DFT results

Formula, Symmetry, System, Method, Remark, Ea for diffusion at constant cv [eV]
NbN (niobium mononitride), #187, "silver diffusion via vacancies, replacing nitrogen, with a nitrogen-site vacancy as its partner", PBEsol on r2SCAN geometries, the same calculation in r2SCAN missed its lab check; an upper bound, 2.01